First-principles data

At the DFT-r2SCAN level, La3Zn2Sn2 in Immm, #71 shows an average volume per atom of 28.6 Å³ per atom.
According to r²SCAN+rVV10, C20H15NS in P2_1, #4 has a ⟨V_Bader⟩(C) of 11.1 Å3, a ⟨V_Bader⟩(H) of 6.4 Å3, a ⟨V_Bader⟩(N) of 13.1 Å3 and a ⟨V_Bader⟩(S) of 26.1 Å3.
According to DFT-r2SCAN, Nb4AuC3 in P63/mmc has a computed band gap E_g of 0.00 eV.
At the DFT-r2SCAN level, MgIr3B in R-3m, #166 shows a minimum iridium–boron bond distance d_min of 2.12 Å and a minimum magnesium–iridium bond distance d_min of 2.73 Å.
At the DFT-r2SCAN level, Y6CrO12 in R-3, #148 shows a m_h (∥ ab) of 3.2 m_e and a hole effective mass along the c axis of 5.7 m_e.
At the DFT-r2SCAN level, La12Co6Sb in Im-3, #204 shows a density ρ of 6.70 g/cm3.
According to DFT-r2SCAN, LiAg2ScF6 in P21/c has a distance to the convex hull of 5 meV/atom, a cohesive energy of 4.47 eV atom⁻¹ and a density ρ of 5.12 g/cm3.
According to DFT-r2SCAN, PdZnInGa in Cm has an unscreened Drude plasma energy of 6.66 eV, a minimum unscreened plasma energy over polarizations of 6.37 eV, an energy of the lowest plasmon mode of 12.72 eV, a plasmonic quality factor −ε_1/ε_2 at 633 nm of 0.48, a solar-weighted absorptance of an optically thick sample of 31 % and a visible light transmittance of a 10 nm film of 18 %.